r2SCAN+rVV10 run on BaP3 [C2/m], at 600 K finished: lattice thermal conductivity along the a axis = 1.4 W/(m·K), κL,b = 1.3 W/(m·K), κ_lat (c axis) = 1.7 W/(m·K)
r2SCAN+U run on BiFe(BO3)2 [R-3], at 300 K finished: lattice thermal conductivity along the a axis = 5.1 W/(m·K), κL,b = 5.1 W/(m·K), κ_lat (c axis) = 4.3 W/(m·K)
r2SCAN with spin–orbit coupling run on BaSrHf2O6 [I-42m], conduction electrons finished: Seebeck coefficient S at T = 600 K and doping concentration 1e+18 cm⁻³ = -600 μV/K, Seebeck coefficient S at T = 600 K and doping concentration 1e+19 cm⁻³ = -403 μV/K, Seebeck coefficient S at T = 600 K and doping concentration 1e+20 cm⁻³ = -219 μV/K, Seebeck coefficient S at T = 600 K and doping concentration 1e+21 cm⁻³ = -88 μV/K
r²SCAN run on PrBO3 [Pnma], at 600 K finished: lattice thermal conductivity = 2.3 W/(m·K), isotopically pure κph = 2.6 W/(m·K), lattice contribution to the thermal conductivity with 100 nm grains = 2.0 W/(m·K), phonon thermal diffusivity = 0.79 mm²/s, volumetric heat capacity at constant volume = 2.94 MJ/(m³ K), anharmonic linewidth/frequency (heat-capacity-weighted, %) = 5.3
r2SCAN with spin–orbit coupling run on SrZnOSe [P63mc], conduction electrons finished: Seebeck coefficient S at T = 600 K and doping concentration 1e+18 cm⁻³ = -396 μV/K, Seebeck coefficient S at T = 600 K and doping concentration 1e+19 cm⁻³ = -207 μV/K, Seebeck coefficient S at T = 600 K and doping concentration 1e+20 cm⁻³ = -72 μV/K
r²SCAN run on NaGaGe2O6 [C2/c] finished: strongest infrared line wavenumber = 705 cm⁻¹, band strength A of the most intense IR absorption = 1003 km/mol, sum of infrared (IR) band intensities = 5962 km/mol, max. polar LO freq. = 951 cm⁻¹
r²SCAN run on AlPO4 [P21] finished: static dielectric constant ε0 = 4 [experimental value: AlPO4 (phase not stated): static permittivity 3 (microwave dielectric ceramic)]
HSE06 with spin–orbit coupling run on antiperovskite Y3AlC, p-type carriers finished: Seebeck coefficient S at T = 600 K and doping concentration 1e+18 cm⁻³ = -30 μV/K, Seebeck coefficient S at T = 600 K and doping concentration 1e+19 cm⁻³ = -28 μV/K, Seebeck coefficient S at T = 600 K and doping concentration 1e+20 cm⁻³ = -7 μV/K, Seebeck coefficient S at T = 600 K and doping concentration 1e+21 cm⁻³ = 73 μV/K